Calculated properties

amorphous oxide of In and Ga in the atomic ratio 3:1, In atom (bonded to 5 O; 3.08 Å from the defect) at interstitial H (charge -1; as a hydroxyl; nearest metals Ga at 2.3 Å, In at 2.7 Å, In at 2.8 Å, In at 2.9 Å and In at 3.1 Å); DFT-r2SCAN (remark: such values missed their lab check, which had only other elements; a learned potential made the glass; metals trap two of the electrons, and in HSE06 such forms are almost never as stable as charge +1; includes a lasting rearrangement of the glass); ¹¹⁵In quadrupole coupling C_Q (eQV_zz/h): -314 MHz; EFG asymmetry parameter η: 0.73
hydroxylated rutile SnO2(110), with 4.7 terminal OH and 4.7 bridging OH per nm², reaction OH* + MeOH → OMe* + H2O (surface group's replacement), 1.29 nm² cell; HSE06-D3(BJ)//r2SCAN+rVV10 (remark: not checked against measurements; sensitive to the slab's thickness); pre-reaction adsorption energy, negative when bound: -0.68 eV; reaction energy after desorption of the gaseous product, relative to the separated reactants: 0.00 eV
HfZrO4 in Pc, C on O's site next to La on Hf's site, an ordered alloy, in its lowest form at each charge; DD-r2SCAN (remark: not checked against measurements); lowest principal value of the defect elastic dipole, q = +1, Fermi energy at the valence-band maximum (expansion positive): 11.5 eV; median eigenvalue of P_ij for q = +1 and E_F = E_v (positive = lattice expansion): 20.0 eV; largest principal value of the elastic dipole tensor in charge state +1 with the Fermi level at the VBM (positive for lattice expansion): 38.3 eV
CF3C(O)2CC(CF3)O* → CC(CF3)O* + CF3C(O)O* on Rh(100); rev-vdW-DF2; C···C distance in the TS, breaking bond: 2.06 Å; magnitude of the imaginary frequency at the transition state in the rigid-slab approximation: 426 cm⁻¹; net Bader charge on the adsorbate in the activated complex: -1.51 e; zero-point vibrational energy correction to the forward reaction barrier: -0.06 eV
interstitial-type O defect near the boundary of non-crystalline Al2O3 on non-crystalline InGaZnO4, 0.5 Å into the amorphous InGaZnO4 from interface 2, bonded to 1 O + 1 Zn at charge +2, bonded to 1 Al + 2 In + 1 Zn at charge -2; TASK (remark: one site in one model; includes a wider rearrangement of the stack; not converged with the cell's size; its depth differs with its charge; the same calculation in HSE06 missed its lab check); U_eff = E(q+1) + E(q−1) − 2E(q) at q = -1: -0.08 eV
anatase (titanium dioxide), Ni_{Ti} defect, net spin 0 μB at charge 0 and 1 μB at charge -1; DFT-r2SCAN (remark: the same atoms are lower as another defect; such energies were too low in their lab check); photon energy of vertical emission on electron capture at charge 0, if radiative: 0.76 eV; vertical photoionisation energy for electron release from charge state -1: 2.30 eV
beta-silicon nitride in P63/m, hexagonal, (Ge_{Si} + Ge_{Si}) complex, net spin 1 μB at charge -1 and 0 μB at charge -2, in a metastable form at charge -1; DFT-r2SCAN (remark: it has rearranged away from the named sites; one charge is never the lowest (negative U)); ΔQ in the one-dimensional configuration coordinate diagram (-1/-2): 4.04 amu^½ Å; largest single-atom relaxation between charge states -1 and -2: 0.45 Å
exchange reaction GeH2Cl2(g) + SiH4(g) → GeH3Cl(g) + SiH3Cl(g); CCSD(T)//ωB97X-D3(BJ) (remark: not checked against measurements); heat of reaction ΔH at 298 K: -17.5 kJ mol⁻¹